DFT results

DFT-r2SCAN run on low-density amorphous structure of InGaZnO₄ at 5.53 grams per cubic centimetre, O atom (bonded to 2 In and 1 Ga at 1.79 to 2.10 Å), pristine, quenched model 1 (remark: such values missed their lab check; a learned potential made the glass) finished: quadrupole coupling C_Q of ¹⁷O = 4.54 MHz, field-gradient asymmetry η = 0.62